Simulation summary

crystal & symmetry & system & functional & remark & result \\
\hline
beta-gallium oxide & C2/m & Hf_Ga-Zn_Ga associate, net charge 0, at the Ga lattice position having 6 O atoms 1.94 to 2.07 Å away & r²SCAN & - & net Bader charge of one gallium atom located 2.8 Å from the centre of the defect 2.00 e; net Bader charge of one oxygen atom located 3.3 Å from the centre of the defect -1.29 e; mean Bader charge on 2 O atoms at 3.4 Å from the defect centre -1.31 e; net Bader charge of one oxygen atom located 3.5 Å from the centre of the defect -1.34 e; net Bader charge of one gallium atom located 4.0 Å from the centre of the defect 2.00 e; net Bader charge of one gallium atom located 4.5 Å from the centre of the defect 2.00 e \\
bare GaN(10-10) & - & surface Ga atom (bonded to 4 N, and to Al of the adsorbate; 1.1 Å below the adsorbate-free surface's top heavy atom) beside reacted AlMe2Cl (split into CH3AlCl (on Ga and N) and CH3 (on Ga)), coverage 1.01 per nm² & r²SCAN on r²SCAN+rVV10 geometries & other products may be lower & ground-state QTAIM charge of Ga 1.56 e; final-state partial charge on Ga from Bader analysis, including the charge of the core hole 1.87 e \\